Simulation summary

At the harmonic transition-state theory on rev-vdW-DF2 level, MoOF4(ads) → MoF4(ads) + O(ads) on Mo(110) at an O precoverage of 10.7 nm⁻² (1.12 nm² cell) (remark: this method missed its lab check on clean surfaces' barriers; the layer has a lower arrangement that the search missed; the layer rearranges into a higher form than its reference, and a lower one may exist; may be too fast, as any rise to the separated fragments isn't counted) shows a log10 of the reaction probability per collision from the gas (300 °C, if the layer doesn't block it) of 0.0.